Ni diffusion along the Σ9 (221)[1-10] symmetric tilt grain boundary in fcc Ag was studied in RPBE (remark: the same calculation in r2SCAN missed its lab check; may depend on the cell's width), where its energy of the Ni–vacancy pair on the Ag lattice sites above the Ni ground-state configuration there equals 0.38 eV.